{"formula": "Ca4AuTe3", "sg": "Pm-3m", "xc": "r²SCAN", "magnetic moment [μB/atom]": 0.12}
{"formula": "CaPd3O6", "sg": "Cmmm", "xc": "HSE06", "magnetic moment [μB/atom]": 0.00}